Crystal  Case  Functional  Remark  Result
lone tungsten (W) atom on free-standing monolayer h-BN with a six-atom vacancy cluster forming one ring  where it lands  r2SCAN+rVV10  -  Bader partial charge of tungsten 0.98 e; Hirshfeld magnetic moment of W 3.26 Bohr magnetons; net spin magnetization 4 Bohr magnetons; minimum W–N distance 2.13 Å; minimum W–B distance 2.26 Å
SiGe (F-43m) at a substitutional B doping level of 7.3×10²⁰ cm⁻³ (Ge-site dopant fraction x = 3.12%)  ordered alloy, periodic array of neutral dopants, at the undoped r2SCAN lattice, no spin-orbit coupling  TASK on r2SCAN geometries  not checked against measurements  Fermi level depth below the valence band maximum (undoped host, rigid-band approximation, same hole concentration) 0.329 eV; Fermi-level density of states N(E_F) for the same number of holes in rigid host bands 3.6e+21 per eV per cm³